| crystal | system | method | remark | ionisation potential shift relative to the clean slab (measured from the bulk valence band maximum, averaged over the two faces) [eV] |
|---|---|---|---|---|
| a free-standing (101) film of 5 cation layers cut from tetragonal (P42/nmc) HfO2 | indexed on a 3.6 × 3.6 × 5.2 Å cell, with 1 HF taken up on each face per 45 Å² cell | one-shot HSE06 on r2SCAN+rVV10 orbitals and geometries | not checked against measurements; sensitive to the arrangement of H | 0.20 |
| freestanding Hf0.5Zr0.5O2 membrane with (-111) faces and 5 cation layers, derived from the monoclinic P21/c polymorph | cations ordered in alternating Hf and Zr planes, 3 NH3 per surface, in-plane cell area 44 Å² | one-shot HSE06 on r2SCAN+rVV10 orbitals and geometries | not checked against measurements; sensitive to the arrangement of H | -2.66 |